Calculated properties

the reaction of H3PO4 with Sc(OH)F(H2O)–NHSc(OH)2(H2O) (model compound for ScN) that cleaves the Sc–N linkage in aqueous solution (with 3 extra explicit water molecules and 1 M etchant, route where the new group first attaches to the metal) was studied in r2SCAN-D4/SMD//B3LYP-D4 (remark: this method missed its lab check; the metal has fewer neighbors than in many solids, so may react far more easily than its film; the metal may hold too few waters; ωB97M-V's barriers on metals are below measured ones; forms with a further bridge, which can be much lower, were left out), where its activation free energy at 25 °C (largest rise from the reactants or any earlier minimum, on or off the pathway) equals 46.9 kJ mol⁻¹ and its decadic logarithm of the Eyring–Polanyi rate per bond in s⁻¹ at 25 °C with etchant at 1 mol dm⁻³ equals 4.6.

Within r2SCAN-D4/SMD//B3LYP-D4, the aqueous oxidation of the Si-H bond of SiH2(CH3)-H (a cluster model of hydrogen-rich SiC or SiCO) by HO2⁻ (stepwise oxidation mechanism, 3 additional explicit waters, etchant concentration 1 mol/L) (remark: this method missed its lab check) is found to have an overall free-energy barrier ΔG‡ (25 °C, largest climb from the reactants or any earlier minimum) of 44.5 kJ mol⁻¹ and a decadic logarithm of the Eyring–Polanyi rate per bond in s⁻¹ at 25 °C with etchant at 1 mol dm⁻³ of 5.0.

the aqueous oxidation of the Si-H bond of Si(GeH3)3-H (a cluster model of SiGe) by H2O2 (3 further explicit waters, etchant at 1 mol/L, an alternative to the lowest path found, one-step oxidation) was studied in ωB97M-V/SMD//B3LYP-D4 (remark: this method missed its lab check), where its overall free-energy barrier ΔG‡ (25 °C, largest climb from the reactants or any earlier minimum) equals 151.4 kJ mol⁻¹.

NH3-assisted hydrolysis of the Si–N bond in the silicon nitride cluster model Si(NH2)F2-N(SiH3)2 in aqueous solution (with 3 extra explicit water molecules and 1 M etchant, via an associative route other than the lowest route identified) was studied in r2SCAN-D4/SMD//B3LYP-D4 (remark: this method missed its lab check; ωB97M-V's Si-N barriers are far below those from measured etch rates), where its overall free-energy barrier ΔG‡ (25 °C, largest climb from the reactants or any earlier minimum) equals 37.2 kJ mol⁻¹.

Within PBE0-D3(BJ)/SMD//B3LYP-D4, the wet-etch reaction in which liquid water breaks the Si-Si bond of silicon modeled as a Si(SiH3)(OH)2-SiH3 cluster (cluster-continuum, 1 added explicit waters, pure H2O, addition–elimination via an adduct) (remark: this method missed its lab check) is found to have an overall free-energy barrier ΔG‡ (25 °C, largest climb from the reactants or any earlier minimum) of 110.9 kJ mol⁻¹ and a base-10 logarithm of the per-bond Eyring rate (s⁻¹) in neat water at 25 °C of -6.6.

the reaction of HF with SiF3–OSi(OH)3 (model compound for SiO2) that cleaves the Si–O linkage in aqueous solution (with 2 extra explicit water molecules and 1 M etchant, via an associative route other than the lowest route identified) was studied in r2SCAN-D4/SMD//B3LYP-D4 (remark: this method missed its lab check), where its overall free-energy barrier ΔG‡ (25 °C, largest climb from the reactants or any earlier minimum) equals 40.3 kJ mol⁻¹.

H3O⁺-mediated Si–O bond hydrolysis in Si(OSiH3)(OH)2–OSiH3 (SiO2 cluster model) in aqueous solution (1 M etchant, 4 more waters treated explicitly, associative channel) was studied in r2SCAN-D4/SMD//B3LYP-D4 (remark: this method missed its lab check; probably too high, as the hydronium must stay beside the bond), where its overall free-energy barrier ΔG‡ (25 °C, largest climb from the reactants or any earlier minimum) equals 79.0 kJ mol⁻¹ and its decadic logarithm of the Eyring–Polanyi rate per bond in s⁻¹ at 25 °C with etchant at 1 mol dm⁻³ equals -1.0.

Within ωB97M-V/SMD//B3LYP-D4, the reaction of HCl with Ti(OH)2F–OTi(OH)3 (model compound for TiO2) that cleaves the Ti–O linkage in aqueous solution (3 additional explicit water molecules, 1 M pre-associated etchant, alternative to the lowest pathway found, incoming group binds to the metal first) (remark: this method missed its lab check; the metal has fewer neighbors than in many solids, so may react far more easily than its film; the metal may hold too few waters; ωB97M-V's barriers on metals are below measured ones; forms with a further bridge, which can be much lower, were left out) is found to have an overall free-energy barrier ΔG‡ (25 °C, largest climb from the reactants or any earlier minimum) of 42.2 kJ mol⁻¹.

the aqueous oxidation of the Si-Si bond of SiF3-SiH(SiH3)2 (a cluster model of silicon) by HO2⁻ (3 further explicit waters, etchant at 1 mol/L, multistep oxidation) was studied in r2SCAN-D4/SMD//B3LYP-D4 (remark: this method missed its lab check; another path, with a much lower barrier, may be taken instead), where its overall free-energy barrier ΔG‡ (25 °C, largest climb from the reactants or any earlier minimum) equals 18.8 kJ mol⁻¹ and its decadic logarithm of the Eyring–Polanyi rate per bond in s⁻¹ at 25 °C with etchant at 1 mol dm⁻³ equals 9.5.

the aqueous oxidation of the Si-Si bond of SiF-Si across the dimer of a nine-atom cage cut from Si(100) and capped with H (a cluster model of silicon) by HO2⁻ (stepwise oxidation mechanism, 3 additional explicit waters, etchant concentration 1 mol/L) was studied in PBE0-D3(BJ)/SMD//B3LYP-D4 (remark: this method missed its lab check; rough, as its top isn't a saddle), where its overall free-energy barrier ΔG‡ (25 °C, largest climb from the reactants or any earlier minimum) equals 30.9 kJ mol⁻¹ and its decadic logarithm of the Eyring–Polanyi rate per bond in s⁻¹ at 25 °C with etchant at 1 mol dm⁻³ equals 7.4.

Within ωB97M-V/SMD//B3LYP-D4, the aqueous cleavage of the Hf-O bond of Hf(OH)F2-OHf(OH)3 (a cluster model of HfO2) by H2O2 (keeping its O-O bond) (3 further explicit waters, etchant at 1 mol/L, a path on which the metal first binds the new group) (remark: this method missed its lab check; the metal has fewer neighbors than in many solids, so may react far more easily than its film; the metal may hold too few waters; ωB97M-V's barriers on metals are below measured ones; forms with a further bridge, which can be much lower, were left out) is found to have an overall free-energy barrier ΔG‡ (25 °C, largest climb from the reactants or any earlier minimum) of 67.5 kJ mol⁻¹ and a decadic logarithm of the Eyring–Polanyi rate per bond in s⁻¹ at 25 °C with etchant at 1 mol dm⁻³ of 1.0.

Within PBE0-D3(BJ)/SMD//B3LYP-D4, HF2⁻-mediated Si–N bond breaking in the Si(NH2)2(OH)-NHSiH3 cluster model of silicon nitride in water (1 M etchant, 4 more waters treated explicitly, associative channel) (remark: this method missed its lab check; probably overstates the barrier, as another protonated group would leave first; ωB97M-V's Si-N barriers are far below those from measured etch rates) is found to have an overall free-energy barrier ΔG‡ (25 °C, largest climb from the reactants or any earlier minimum) of 64.0 kJ mol⁻¹ and a decadic logarithm of the Eyring–Polanyi rate per bond in s⁻¹ at 25 °C with etchant at 1 mol dm⁻³ of 1.6.

the reaction of HF with Ga(NH2)2(NH3)–NHGa(NH2)2(NH3) (model compound for GaN) that cleaves the Ga–N linkage in aqueous solution (with 3 extra explicit water molecules and 1 M etchant, route where the new group first attaches to the metal) was studied in LC-ωPBE-D3(BJ)/SMD//B3LYP-D4 (remark: this method missed its lab check; the metal has fewer neighbors than in many solids, so may react far more easily than its film; the metal may hold too few waters; ωB97M-V's barriers on metals are below measured ones; forms with a further bridge, which can be much lower, were left out), where its overall free-energy barrier ΔG‡ (25 °C, largest climb from the reactants or any earlier minimum) equals 70.5 kJ mol⁻¹ and its decadic logarithm of the Eyring–Polanyi rate per bond in s⁻¹ at 25 °C with etchant at 1 mol dm⁻³ equals 0.4.